## clean RuAl(110) surface, surface Ru atom (bonded to 6 Al and 4 Ru, and to C and Al of the adsorbate; 0.1 Å above the adsorbate-free surface's top heavy atom) beside reacted AlMe2(OiPr) (split into C4H10AlO (on Al and Ru) and CH3 (on Ru)), coverage 1.00 per nm²
r²SCAN ΔSCF on r²SCAN+rVV10 geometries results
remark: its lab check passed, but had no case like this; its calibration, in a metal, may not carry over; other products may be lower
BE(Ru 3d5/2) relative to the Fermi edge with single-line experimental calibration: 278.89 eV

## bare Ru(0001), surface Ru atom (bonded to 9 Ru, and to W of the adsorbate; 0.1 Å above the adsorbate-free surface's top heavy atom; one of 2 alike) beside the adsorbed product of the step WF4* → WF3* + F* (earlier: WF6 dissociates at its bond to F, then the fragment gives F to the face), coverage 0.99 per nm²
RPBE ΔSCF on r²SCAN+rVV10 geometries results
remark: its lab check passed, but had no case like this; the product may have lower forms
BE(Ru 3d5/2) relative to the Fermi edge with single-line experimental calibration: 279.71 eV
ΔBE(Ru 3d5/2) vs. the substrate peak: -0.29 eV